Crystal; Space group; Case; Functional; Migration barrier for interstitial Ag along the easiest path, by a learned potential [eV]
Cd3Zn2TeSe4; Imm2, No. 44; ion: Ag, by: interstitial, directions: 1; a learned potential (on structures that it relaxed and DFT didn't); 0.27